First-principles data

At the EAM (force field) level, Au8Cu7Mo [Cmmm, orthorhombic] (distant pair) shows an energy change ΔE on forming the pair from isolated defects of 0.175 eV.
At the MS-B86bl level, Nb2Si25C27 [R3m] (far pair) (remark: doubtful: it includes the strain energy of another functional's geometry) shows an energy change ΔE on forming the pair from isolated defects of -0.079 eV.
At the PBEsol level, WSi7GeC7 [Cm, monoclinic] (two dopants in close proximity) (remark: doubtful: the cells may differ in a second way, such as a distortion that only some of them made, so their differences needn't come from the stated change) shows an energy change ΔE on forming the pair from isolated defects of -1.307 eV.
At the MACE-MPA-0 (machine-learned potential) level, Ag7HgAl4 [P1] (close pair) shows an energy change ΔE on forming the pair from isolated defects of 0.052 eV.
At the r²SCAN level, ordered Ag2Cu2TiSe0.5S3.5 [Cm, monoclinic] (intermediate defect pair) shows an energy change ΔE on forming the pair from isolated defects of -0.020 eV.
At the r²SCAN level, Hg3Zn5FeSe9 [Cm, monoclinic] (two dopants in close proximity) (remark: doubtful: the cells may differ in a second way, such as a distortion that only some of them made, so their differences needn't come from the stated change) shows an energy change ΔE on forming the pair from isolated defects of -0.197 eV.
According to r²SCAN+D3(BJ)-ATM, Ca3Ti5SbO12 [P1] (far pair) (remark: doubtful: it includes the strain energy of another functional's geometry) has an energy change ΔE on forming the pair from isolated defects of -0.744 eV.
According to MACE-MPA-0 (machine-learned potential), HfZr5Al6 [Ima2, orthorhombic] (distant pair) has an energy change ΔE on forming the pair from isolated defects of 0.000 eV.